Q: What does r2SCAN give for Cs₂TlInF₆ (C2/m, no. 12)?
A: The atomic volume is 21.1 Å³ per atom.